HSE06 run on ordered Hf0.75Zr0.25OSe [R3] finished: theoretical direct gap E_g^dir = 3.77 eV
r2SCAN+rVV10 run on InSn2Br5 [I4/mcm] finished: energy separation between the highest and second-highest valence bands at the VBM k-point = 0.17 eV, smallest splitting between the lowest and next conduction bands near the conduction band minimum = 0.43 eV, smallest separation ΔE_min to the next band for near-edge hole states = 0.08 eV
HSE06 run on K2Pd(CN)4 [P2_1/c] finished: theoretical direct gap E_g^dir = 5.54 eV, ρ_calc = 2.05 g cm⁻³, decomposition energy (negative if stable) = 67 meV/atom
r²SCAN run on Ba2LuPaO6 [Fm-3m] finished: formation enthalpy = -3.63 eV/atom
r²SCAN run on Ba2CaBr6 [P-62m] finished: total (electronic + ionic) dielectric constant = 11.4
rev-vdW-DF2 run on ordered In0.5Al0.5Te [I4/mcm] finished: V/N = 30.4 Å^3/atom
HSE06 with spin-orbit coupling run on CaBiO2Br [Cmcm] finished: E_g (HSE06+SOC) = 4.11 eV, VBM spin splitting (HSE06) = 0.000 meV, Rashba spin-orbit coupling parameter at the top of the valence band in HSE06 = 0.00 eV Å, conduction-band-edge spin splitting calculated with HSE06 = 0.000 meV, HSE06 Rashba coefficient α_R at the CBM = 0.00 eV Å, valley splitting at the valence band maximum (HSE06) = 0.000 meV
r2SCAN+rVV10 run on Ca2ZnN2 [I4/mmm] finished: net magnetization = 0.00 μB/atom